Simulation summary

* Y4GaPS2 in P2/m: PBEsol E_form -1.65 eV/atom
* Hg3CdSe2Te2 in No. 35: HSE06 E_form -0.38 eV/atom
* AlGa4P4As in No. 44, biaxial ε_∥ = +0.8%, (010) plane: r2SCAN lattice parameter a 3.921 Å, unit-cell parameter b 3.875 Å, c 27.70 Å, ρ_calc 3.983 g/cm³, nearest-neighbor distance averaged over all atoms 2.382 Å, shortest Ga nearest-neighbour distance 2.373 Å
* In2CuSrGe in No. 107: PBEsol ρλ perpendicular to the c-axis 15.72 10⁻¹⁶ Ω m², ν_VRH 0.258, longitudinal wave speed c_L in a polycrystal 3.965 km s⁻¹, S-wave velocity of the polycrystalline material 2.265 km s⁻¹, Θ_D (elastic) 266.0 K